| formula | symmetry | case | functional | bulk modulus [GPa] |
|---|---|---|---|---|
| ZnSnO3 | R-3 | on the lattice of ZnGeO3 | PET-OMat-S (machine-learned potential) | 278 |